{"formula": "diamond cubic Si", "sg": "Fd-3m, no. 227", "case": "S_Si-Pt_Si associate, charge 0, spin 1, about C3v symmetry, nucleus: Si with 4 Si at 2.36 Å, 3.8 Å from the atom with the most spin, mean of 6 alike", "xc": "hybrid DFT (HSE06)", "remark": "the ground state is unsure; sensitive to the k-mesh; rough, as it's sensitive to the k-mesh; the isotropic part lacks core polarization", "²⁹Si A-tensor principal component of least magnitude [MHz]": -18.4, "intermediate-magnitude principal value of the ²⁹Si hyperfine tensor [MHz]": -19.4, "largest-magnitude principal component of A(²⁹Si) [MHz]": -24.7}
{"formula": "4H-SiC", "case": "O_i-Ti_Si associate, 4H polytype, charge +1, spin 1/2, on the quasi-cubic site of Si, about Cs symmetry, nucleus: Si with 1 O at 1.69 Å and 3 C at 1.83 to 1.86 Å, 2.67 Å from the atom with the most spin", "xc": "hybrid DFT (HSE06)", "remark": "the isotropic part lacks core polarization", "²⁹Si A-tensor principal component of least magnitude [MHz]": -16.1, "intermediate-magnitude principal value of the ²⁹Si hyperfine tensor [MHz]": -16.6, "largest-magnitude principal component of A(²⁹Si) [MHz]": -28.1}